First-principles data

crystal, space group, system, functional, remark, result
Hg2Rh, P4/mmm, "Cd substituting for Hg (CdHg), 1 in 16", r2SCAN meta-GGA, -, density of electronic states g(E) within roughly 0.4 eV on either side of the Fermi level 0.381 states/eV per atom
ordered InSiTe0.5S2.5, -, two-dimensional (2D) nanosheet, HSEsol, doubtful, CBM effective mass 0.56 m0
Co2Fe2Mn3, R3m, -, DFT-LDA, -, computed energy gap 0.00 eV
ZnB2C8N8, -, "neutral C vacancy (VC) (site 2 of 2) in a sheet, 19-atom cell", HSE06 hybrid DFT, doubtful: two programs disagree under PBEsol, highest spin moment of any atom 1.256 μB
gamma-InSe, R3m, "Au substituting for In (AuIn) (site 2 of 2), 25% Au", r2SCAN+rVV10, -, total spin magnetic moment of the cell 0.000 μB; highest spin moment of any atom 0.000 μB
MoSi2C3, P63mc, "neutral C vacancy (VC) (next to 4 Si), 48-atom cell, from the pure elements", HSE06 hybrid DFT, doubtful: it includes the strain energy of another functional's geometry, ΔE_f 2.24 eV
NpB12, Fm-3m, -, GGA-PBEsol, -, computed energy gap 0.00 eV
AuCuSi, F-43m, "(110) surface, 8.1 Å film", vdW-DF3-opt1, doubtful, density of electronic states g(E) within roughly 0.2 eV on either side of the Fermi level 0.279 states/eV per atom
Zn2AgSc, Fm-3m, -, r2SCAN meta-GGA, -, lattice parameter along the a axis 6.398 Å
Cu4O3, I41/amd, "Cl substituting for O (ClO) (site 1 of 2), 1 in 12", BEEF-vdW, doubtful: it includes the strain energy of another functional's geometry, substitution energy 1.85 eV
AlTi3Ag3Co, C222, -, MACE-MPA-0 (machine-learned potential), doubtful: it relaxed to a cell whose proportions differ from the given one's by over 8%, bulk modulus B 128 GPa
ordered Sn0.0625Si0.9375, Cm, "neutral Si vacancy (VSi) (site 11 of 15), 48-atom cell", GGA-PBEsol, doubtful, total spin magnetic moment of the cell 0.005 μB